First-principles data

[r²SCAN] Mo electrode on amorphous Al₂O₃ (remark: a learned potential made the glass; this method failed a lab check: effective work function on HfO₂): eWF = 3.969 eV
[r²SCAN] Ta₃W electrode on amorphous HfO₂ (remark: a learned potential made the glass): separated-electrode WF = 3.981 eV, work of adhesion Wad for rigid separation = 3.354 J/m^2